Computed values

Sc3AsS3 (#76) by HSE06 → calculated band gap Eg 0.94 eV
GaW4 (#67) by r²SCAN → V/N 15.9 Å³ per atom
Rb24La7ReO24 (Pm) by r2SCANh → calculated band gap Eg 0.73 eV
ZrYAs2 (#166) by PBEsol → rigidity modulus 62 GPa, tensile modulus 155 GPa
PbZrO4 (I41/a) by r²SCAN → total magnetic moment per atom 0.00 μ_B/atom
CaHf6C5Bi2 (R-3m) by r²SCAN (remark: the magnetic order is undecided) → highest magnetic moment on any atom 0.37 Bohr magnetons, saturation magnetization 0.05 T, absolute spin polarisation at the Fermi level 6 %, E(lowest non-FM order) − E(FM) -1 meV per magnetic atom
Cs3KTe2O6 (#150) by r2SCANh → V/N 24.2 Å³ per atom
La3YO9 (#2) by HSE06 → total magnetic moment per atom 0.00 μ_B/atom
Ca20PbHgSn6As6Se18 (P-31m) by PBEsol → heat of formation -1.50 eV/atom
La4Ni3O9 (Cmc21), element: O by r2SCAN+U → surface oxygen vacancy formation energy 5.30 eV
Ti2Na2O5 (#12) by HSE06 → calculated band gap Eg 4.82 eV
Mg4Te3Se (#155) by r2SCAN+rVV10 → calculated minimum vertical gap between the valence and conduction bands 2.59 eV